Simulation summary

With transition-state theory on RPBE//r2SCAN+rVV10, we obtain for the etch step (*Ge)2GeF2 + HF(g) + NH3(g) → (*Ge)GeF3 + *GeH + NH3(g) (HF breaking the Ge-Ge back bond, with NH3 as the proton's relay; once the site has reacted with 1 HF) on (2×1) Ge(100) with one hydrogen atom chemisorbed on each atom of the surface dimers (lateral cell size: 1.28 nm²) (remark: r2SCAN+rVV10 missed its lab check on barriers) a log10 of the rate constant in s⁻¹ for reaction from the adsorbed state at 25 °C of -9.9 and a log10 of the rate constant in s⁻¹ for reaction from the adsorbed state at 250 °C of -0.4.